First-principles data

We ran HSEsol on Au8CuCo in Cmmm (remark: not the ground state) and found that its magnetization M is 0.3 Bohr magnetons per atom.
When Cr2SrSb2 in P-3m1 is calculated with HSE06, the magnetization M is 1.6 Bohr magnetons per atom.